Computed values

| compound | case | method | remark | NQCC C_Q for ¹⁷O [MHz] |
|---|---|---|---|---|
| amorphous InGaZnO4 of low density (5.53 g/cm³) | O atom (bonded to 1 In and 2 Ga; 2.75 Å from the defect) at interstitial H (charge -1; as H on metal; nearest metals Ga at 1.5 Å, Ga at 2.5 Å, Zn at 2.8 Å, Ga at 3.3 Å and Ga at 3.4 Å) | HSE06 on r²SCAN geometries | such values missed their lab check; a learned potential made the glass; usually not the lowest form at this charge; includes a lasting rearrangement of the glass | 6.25 |